Calculated properties

Formula	Symmetry	Case	Functional	Remark	Result
NiCoZr2	Amm2	-1% uniaxial strain along [001]	EAM (force field)	doubtful: it relaxed to a cell whose proportions differ from the given one's by over 8%	energy relative to the unstrained cell 0.853 meV/atom; uniaxial stress, positive in tension -1.766 GPa
In7PAs4Sb2	R3m	-	LDA	doubtful: it includes the strain energy of another functional's geometry	formation energy -0.13 eV per atom
GaMnTa	I4mm	-	PBEsol	-	density 12.03 g/cm³; mean distance to the nearest neighbour 2.574 Å; lattice constant a 3.087 Å; mean distance from the Ta site to its 14 nearest neighbours 2.820 Å
TaSn2S2Se4	C2/m	-	HSE06+D3(BJ)	-	density of states within about 0.2 eV of the Fermi level 0.106 states/eV per atom
A15 AlMo3	Pm-3n	+2.25% biaxial strain in the (111) plane, other dimensions held	r²SCAN	-	energy relative to the unstrained cell 24.00 meV/atom; mean in-plane stress, positive in tension 10.99 GPa
Sn2Ge5Se3Te4	Cm	+2% biaxial strain in the (100) plane	evGW@r2SCAN	-	theoretical smallest direct gap 0.226 eV
BaCa5O6	C2/m	-	rigid-ion Morse (force field)	-	shear modulus (Hill average) 54.73 GPa; Young's modulus (Hill average) 139.0 GPa; Poisson's ratio (Hill average) 0.270; longitudinal speed of sound in a polycrystal 6.521 km/s; transverse speed of sound in a polycrystal 3.661 km/s; elastic Debye temperature 495.2 K
Ni7Cu2	C2/m	-	PBEsol+SOC	-	net magnetic moment 0.39 μB per atom